Computed values

With GGA-PBEsol, we obtain for MgInAlO4 in R3m (on the lattice of CdInAlO4) an average nearest-neighbour interatomic distance of 2.017 angstrom and a mean bond length between the Mg site and its 4 nearest neighbours of 2.044 angstrom.